compound  symmetry  system  functional  length of lattice vector a [Å]  lattice parameter b [Å]  unit cell dimension c [Å]  mass density [g/cm3]  avg. NN distance r_NN [Å]  minimum first-shell distance around Si [Å]
ordered NiGe0.5Si0.5  No. 25  -1% axial strain in the [100] direction  DFT (PBE)  3.173  3.298  4.801  7.210  2.367  2.336